First-principles data

Within MACE-MPA-0 (machine-learned potential), a neutral vanadium-site vacancy in 211 MAX phase V2AlC (32-atom cell, from the pure elements) is found to have a defect formation energy of 3.77 eV.
A neutral Mo-site vacancy (12-fold site) in Mo3Al8 [No. 12] (33-atom cell, Al-rich) was studied in GGA-PBEsol, where its defect formation energy equals 0.84 eV.
Within r2SCAN+D3(BJ)-ATM, a neutral Si vacancy in MgSiO3 [R3c] (40-atom cell, from the pure elements) is found to have a defect formation energy of 14.18 eV.
A neutral Al-site vacancy in boehmite (HAlO2) [No. 36] (32-atom cell, from the pure elements) was studied in vdW-DF-C09 (remark: doubtful: it includes the strain energy of another functional's geometry), where its defect formation energy equals 12.70 eV.
A neutral O interstitial in In2GeSiO7 [No. 8] (33-atom cell, from the pure elements) was studied in MACE-MPA-0 (machine-learned potential), where its defect formation energy equals 1.56 eV.
A neutral As-site vacancy in boron subarsenide (B6As) (28-atom cell, As-rich) was studied in GGA-PBE, where its defect formation energy equals 5.55 eV.
A neutral Cu interstitial defect in α-Sn (32-atom cell, from the pure elements) was studied in GGA-PBE (remark: doubtful: it includes the strain energy of another functional's geometry), where its defect formation energy equals 1.50 eV.
Within WC, a neutral Ge-site vacancy (site 2 of 2) in ordered Si0.5Ge0.5 [No. 186] (32-atom cell, Ge-rich) (remark: doubtful: it includes the strain energy of another functional's geometry) is found to have a defect formation energy of 2.14 eV.
Within PET-OMAD-S (machine-learned potential), a neutral Si-on-Ge antisite in Si4GeC3 [P-43m] (32-atom cell, from the pure elements) is found to have a defect formation energy of -0.27 eV.
A neutral O interstitial defect in Fe [No. 139] (32-atom cell, from the pure elements) was studied in GGA-PBE, where its defect formation energy equals -0.09 eV.
Within PET-MAD-S 1.6 (machine-learned potential), a neutral As-on-Sb antisite defect (site 2 of 3) in In2Ga4Sb3As3 [No. 156] (36-atom cell, from the pure elements) is found to have a defect formation energy of -0.31 eV.
A neutral Se-site vacancy (next to 3 Bi and 3 In) in a sheet of BiInSe3 (35-atom cell, from the pure elements) was studied in GGA-PBEsol, where its defect formation energy equals 1.76 eV.
A neutral Mo interstitial in Ti2Mo2CN [No. 119] (30-atom cell, from the pure elements) was studied in GGA-PBE, where its defect formation energy equals 3.64 eV.
Within PBE+D3(BJ), a neutral Mo interstitial in W3MoS8 [P-6m2] (48-atom cell, from the pure elements) is found to have a defect formation energy of 2.89 eV.
Within GGA-PBEsol, a neutral B interstitial in B20 CoSi [P213] (32-atom cell, Co-rich) (remark: doubtful: it includes the strain energy of another functional's geometry) is found to have a defect formation energy of 2.94 eV.
A neutral F vacancy (4-fold site) in MgCdF4 [Cmmm] (under +1.5% of biaxial strain in the (010) plane ({110} on the underlying tetragonal axes), 24-atom cell, from the pure elements) was studied in SevenNet-0 (machine-learned potential), where its defect formation energy equals 3.89 eV.
A neutral Al vacancy (next to 2 As and 2 P) in GaAl2PAs2 [Cm] (36-atom cell, from the pure elements) was studied in GGA-PBEsol (remark: doubtful), where its defect formation energy equals 4.38 eV.
A neutral O vacancy (site 1 of 4) in LaYNb2O8 [C2] (24-atom cell, from the pure elements) was studied in GGA-PBEsol, where its defect formation energy equals 5.79 eV.
A neutral B interstitial defect in L12 Mg3In [No. 221] (32-atom cell, In-rich) was studied in MACE-MPA-0 (machine-learned potential), where its defect formation energy equals 1.23 eV.
A neutral N-site vacancy (site 2 of 4) in YScAl4N6 [No. 8] (36-atom cell, from the pure elements) was studied in SevenNet-0 (machine-learned potential), where its defect formation energy equals 5.07 eV.
Within GGA-PBEsol, a neutral Al-site vacancy (site 3 of 3) in ordered Ga0.5Al1.5O3 [No. 146] (40-atom cell, from the pure elements) (remark: doubtful) is found to have a defect formation energy of 12.30 eV.
A neutral Sb vacancy (site 3 of 3) in BiSb3Te6 [P1] (30-atom cell, from the pure elements) was studied in vdW-DF-cx (remark: doubtful: it includes the strain energy of another functional's geometry), where its defect formation energy equals 1.41 eV.
Within r²SCAN, a neutral B-on-P antisite (3-fold site) in InBP2 [P3m1] (36-atom cell, from the pure elements) is found to have a defect formation energy of 1.99 eV.
A neutral H interstitial defect in Sc2AlN3 [No. 12] (36-atom cell, from the pure elements) was studied in DFT-LDA (remark: doubtful), where its defect formation energy equals 0.69 eV.